Mn7GeN2 (space group Fm-3m) | r2SCAN+rVV10 | density: 6.47 g/cm³ | energy above competing phases: 51 meV/atom | cohesive energy: 4.13 eV/atom | states at Fermi level: 0.61 per eV per atom